Within HSE06, monoclinic Ga$_{12}$P$_{10}$Se$_2$S (space group Cm) is found to have a calculated E$_{gap}$ of 2.02 eV.
rhombohedral magnesium cyanamide (space group R$\bar{3}$m) was studied in HSE06, where its calculated E$_{gap}$ equals 5.05 eV.
Within HSE06, orthorhombic calcium peroxide (space group Pnma) is found to have a calculated E$_{gap}$ of 4.81 eV.
orthorhombic AlAuLu (space group Pnma) was studied in r2SCAN, where its calculated E$_{gap}$ equals 0.00 eV.
Within r2SCAN, tetragonal Al$_5$Rh (space group I4/mcm) is found to have a calculated E$_{gap}$ of 0.00 eV.
Within r2SCAN, MgPd2Ag (space group Fm-3m) is found to have a calculated E$_{gap}$ of 0.00 eV.
Within r2SCAN, NaLi4La3 (space group P4/mmm) is found to have a calculated E$_{gap}$ of 0.00 eV.
rhombohedral Bi$_2$CaLi$_4$ (space group R$\bar{3}$m) was studied in r2SCAN, where its calculated E$_{gap}$ equals 0.95 eV.
monoclinic BeBaS$_2$ (space group C2/c) was studied in r2SCAN, where its calculated E$_{gap}$ equals 2.98 eV.
cubic InIrTi$_6$ (space group Pm$\bar{3}$) was studied in r2SCAN, where its calculated E$_{gap}$ equals 0.00 eV.
Within HSE06, monoclinic NaRbSiO$_3$ (space group P2$_1$) is found to have a calculated E$_{gap}$ of 5.78 eV.
orthorhombic VNa$_3$SeS$_3$ (space group Cmc2$_1$) was studied in HSE06, where its calculated E$_{gap}$ equals 1.69 eV.
monoclinic ZrSeS$_2$ (space group P2$_1$/m) was studied in HSE06, where its calculated E$_{gap}$ equals 1.72 eV.
Within HSE06, FeTeSe (space group Pmn21) is found to have a calculated E$_{gap}$ of 1.32 eV.
LiPbBiF8 (space group I-4) was studied in G0W0 with spin-orbit coupling, where its calculated E$_{gap}$ equals 5.16 eV.
tetragonal MgBaGe (space group P4/nmm) was studied in r2SCAN+rVV10, where its calculated E$_{gap}$ equals 0.00 eV.
Within r2SCAN+rVV10, tetragonal TiHfSb (space group I4/mmm) is found to have a calculated E$_{gap}$ of 0.00 eV.
monoclinic CuC$_4$N$_3$ (space group Cc) was studied in DD-r2SCANH with spin-orbit coupling, where its calculated E$_{gap}$ equals 5.92 eV.
Within HSE06, monoclinic ordered Rb$_{0.5}$K$_{0.5}$IO$_3$ (space group P2$_1$/c) is found to have a calculated E$_{gap}$ of 5.57 eV.
rhombohedral CuAs$_2$Cl (space group R3m) was studied in HSE06, where its calculated E$_{gap}$ equals 1.24 eV.
Within HSE06, orthorhombic ZnCsPSe$_4$ (space group I222) is found to have a calculated E$_{gap}$ of 2.77 eV.
hexagonal Ru$_2$Sc (space group P6$_3$/mmc) was studied in r2SCAN, where its calculated E$_{gap}$ equals 0.00 eV. Experimentally, it has a band gap of 0 eV (C14, a metal, no gap).
Within r2SCAN, cubic Be$_3$Rh (space group Pm$\bar{3}$n) is found to have a calculated E$_{gap}$ of 0.00 eV.
Within HSE06, InSn2Cl5 (space group Aea2) is found to have a calculated E$_{gap}$ of 3.39 eV.
KNa2TaS4 (space group P-421c) was studied in HSE06, where its calculated E$_{gap}$ equals 3.35 eV.
Within HSE06, trigonal GaIn$_2$SbSe$_3$ (space group P3m1) is found to have a calculated E$_{gap}$ of 0.44 eV.
Within HSE06, rhombohedral Na$_3$ON$_3$ (space group R$\bar{3}$m) is found to have a calculated E$_{gap}$ of 3.73 eV.
Within HSE06, monoclinic AgMoO$_6$As (space group P2$_1$/c) is found to have a calculated E$_{gap}$ of 3.06 eV.
Within an optimally tuned hybrid with spin-orbit coupling, monoclinic ordered Hg$_{0.5}$Zn$_{1.5}$GeS$_4$ (space group C2) is found to have a calculated E$_{gap}$ of 3.62 eV.
cubic ZnCaLi$_2$ (space group Fm$\bar{3}$m) was studied in r2SCAN, where its calculated E$_{gap}$ equals 0.00 eV.
Within HSE06, alpha-mercuric chromate is found to have a calculated E$_{gap}$ of 2.77 eV.
Within r2SCAN, KNbO3 (space group R3m) is found to have a calculated E$_{gap}$ of 3.03 eV.